[r²SCAN] SiC in F-43m, #216, sheared along [1-10] on (110), cell otherwise free to relax: volume strain εV under 1.4% applied shear strain = 0.0 %, volume strain εV under 3.5% applied shear strain = 0.0 %, volume strain εV under 7% applied shear strain = -0.1 %, volume strain εV under 10.5% applied shear strain = -0.3 %, volume strain εV under 14% applied shear strain = -0.5 %, volume strain εV under 17.5% applied shear strain = -0.8 %
[r²SCAN] Sn diffusion along the coincidence interface between Cu (111) and the (0001) face of β-Si3N4, surface cell ratio 9:1, misorientation 0°, ε1 = -0.3% and ε2 = -0.3% in Si3N4 (remark: this method missed its lab check; an idealized interface): solute segregation energy from the preferred site in bulk copper (negative for binding) = -0.43 eV
[HSE] O vacancy near the interface of SiO2 on Si3N4 (model 2), 2.2 Å deep in the a-SiO2 layer measured from interface 1, bonded to 2 Si (remark: one site in one model; this method missed its lab check): isotropic hyperfine coupling constant A_iso of the 29Si nucleus with the most spin density, charge state -1 = -920.9 MHz
[r²SCAN] Si3Ge (P-4m2) with N on 1.56% of the Ge sites (1.9×10²⁰ cm⁻³), ordered alloy, periodic array of neutral dopants, at the undoped r2SCAN lattice, site symmetry m, no spin-orbit coupling (remark: not checked against measurements; another form is close in energy, and other methods may prefer it): change in energy with doping of the lowest level split from the top of the valence band, for majority spin = -0.025 eV, spectral weight carried by the lowest level split from the top of the valence band, for majority spin = 56 %, ΔE_VBM (doped − undoped, 2nd-lowest sublevel, maj. spin) = 0.030 eV, majority-spin spectral weight of the second-lowest VBM sublevel = 37 %
[rev-vdW-DF2] elementary step MoO2I2* → MoO2I* + I* on NH-covered Mo(110) with 10.7 preadsorbed NH per nm², A = 1.12 nm² (remark: the layer rearranges into a higher form than its reference, and a lower one may exist): molybdenum-iodine distance in the activated complex (bond being broken) = 4.36 angstrom, rigid-slab imaginary frequency at the first-order saddle point, given as a positive number = 20 cm⁻¹, transition-state net Bader charge of the adsorbate = -1.76 e, zero-point energy correction to the forward activation energy = -0.03 eV
[PBEsol ΔSCF on r2SCAN+rVV10 geometries] pristine NiSi(010) in the Pnma setting with b as the smallest lattice parameter, C atom (bonded to 3 H and C; one of 6 alike) of intact adsorbed SiH2(NHtBu)2, θ = 0.44 nm⁻² (remark: not checked against measurements; the thin slab distorts; the surface is metastable, as it has a lower form; the hole is probably overscreened in this small cell): core-level C 1s binding-energy shift (relative to C bonded to 3 H and C in gaseous SiH2(NHtBu)2, after adding the adsorbate-free surface's work function) = 0.10 eV
[rev-vdW-DF2//r2SCAN+rVV10] H-Si(100) surface (2×1, 1 H on each dimer atom), etch step (*Si)2(*SiH)SiBr + Br2(g) → (*Si)2SiBr2 + *SiHBr (Br2 breaking the Si-Si dimer bond), in-plane cell area of 1.18 nm² (remark: not checked against measurements; the molecule's second half may instead land elsewhere or escape): product energy minus the sum of the isolated reactant energies = -2.23 eV
[GGA-PBEsol] Ta at the Σ19 (331)[1-10] symmetric tilt grain boundary in fcc Cu, areal solute density 0.9 atoms/nm² (remark: the same calculation in r2SCAN missed its lab check): strongest-binding-site segregation energy, relative to the most stable site in bulk Cu (negative if bound) = -0.53 eV
[r2SCAN+rVV10] hexafluorobutadiene adsorbed on Si0.5Ge0.5(100)-(2×1), with one Cl on each dimer atom, coverage 0.82 per nm², intact (remark: one random arrangement of the alloy): q_ads (Bader, net) = -0.02 e, ΔE_vac on adsorption = 0.08 eV
[rev-vdW-DF2//r2SCAN+rVV10] α-SiO2 (cristobalite) (101) functionalized with 4.9 NH2 groups per nm², etch step (*O)3Si(NH2) + H2O(g) → (*O)3Si(OH) + NH3(g) (H2O replacing NH2), in-plane cell area of 1.63 nm² (remark: not checked against measurements; the surface is metastable, as it has a lower form): E_ads = E(surface + reactant) − E(surface) − E(reactant) = -0.51 eV, E_rxn (non-interacting products minus non-interacting reactants) = -0.29 eV, E(separated products) − E(separated reactants) at the best site found = -0.54 eV, final-state energy relative to the separated reactants (products still adsorbed) = -0.55 eV
[r2SCAN + one-dimensional multiphonon theory with HSE06 coupling] α-Al2O3 in R-3c, #167, C_Al defect, spin-polarized, total moment 0 μB at charge state +1 and 1 μB at charge state 0 (remark: other routes probably dominate; such values missed their lab check badly, and real capture can be far faster): direct NMP electron capture cross section, 300 K, charge state +1 = 1.2e-16 cm²
[PBEsol + Kubo-Greenwood] Ir in Fm-3m, #225, Ta randomly substituted for Ir, concentration of 2.9 per 100 host sites, no thermal vibrations, isotropic average (remark: spin-orbit coupling, which is left out, would probably raise it): residual resistivity ρ0 = 7.6 μΩ-cm, residual resistivity per unit defect concentration = 2.6 μΩ cm per % of sites